Crystal & Symmetry & Case & Theory & Remark & Result \\
\hline
fergusonite LuO$_{4}$Ta & C2/c & Pt substitutional on Ta, on 1 of 4 sublattice sites & GGA-PBEsol & - & substitutional energy 10.0 eV \\
Al$_{2}$VO$_{5}$ (aluminum vanadium oxide) & Cmcm & - & r2SCAN-L & - & magnetic moment 0.1 μB per atom \\
SrCdCr2O8 & I-4m2 & - & LDA+U & - & calculated band-gap energy 2.3 eV \\
intermetallic Sc$_{4}$Co$_{2}$Cu(0001) & R-3m & 14.1 Å thick film & SG4 & - & work function 2.7 eV \\
Fe14AlSi & P4/mmm & neutral Fe vacancy (site 4 of 5), 32-atom cell, from the pure elements & r2SCAN+rVV10 & doubtful: it includes the strain energy of another functional's geometry & defect formation enthalpy ΔH$_{f}$ 2.3 eV \\
YHf$_{2}$N$_{3}$ (yttrium hafnium nitride) & C2/m & C substitutional on N (site 1 of 2), on 1 of 15 sublattice sites & r2SCAN+SOC & doubtful: it includes the strain energy of another functional's geometry & substitutional energy 1.5 eV \\
SnGe$_{2}$ (tin germanide) & I4$_{1}$/amd & (0 0 1) surface plane, slab thickness 9.0 Å, H-passivated & r²SCAN & - & surface energy referenced to the bulk and molecular H$_{2}$ 0.496 J/m2 \\
SrPdGa & P-62m & - & GGA-PBEsol & - & volume 21 Å^3/atom \\